Computed values

Task: estimate the r²SCAN result for a freestanding sheet of C (in-plane strain εxx = εyy = +2%) (remark: doubtful).
Answer: E_vac − EF 4.45 eV

Task: estimate the r²SCAN result for a NaBiF4(11-20) slab in R-3m (6.0 Å thick).
Answer: surface energy γ 0.38 J m⁻²

Q: What does r²SCAN give for a neutral As vacancy in Ag3As in P63/mmc (24-atom cell, Ag-rich)?
A: The defect formation energy is 0.85 eV.

Q: What does r2SCAN+rVV10 give for bismuth substituting for titanium in TiHfCN in I-4m2 (1/8 substitution) (remark: doubtful: it includes the strain energy of another functional's geometry)?
A: The substitutional energy is 7.83 eV.